Calculated properties

crystal	symmetry	case	method	formation energy E_f [eV]
3C-silicon carbide	#216	neutral C_i, supercell of 54 atoms, under carbon-rich conditions	LDA	7.0
Pt5Ru3	#12	neutral V_Ru (next to 4 Pt and 8 Ru), supercell of 24 atoms, under ruthenium-rich conditions	PBEsol	2.2
Ir2PtNiSi4	Pm	neutral Si vacancy (site 4 of 4), 32-atom cell, from the pure elements	PBE	3.0
Ga2InAlS6	#146	neutral V_S (site 2 of 2), 30-atom cell, μi = μi(pure element)	LDA	2.4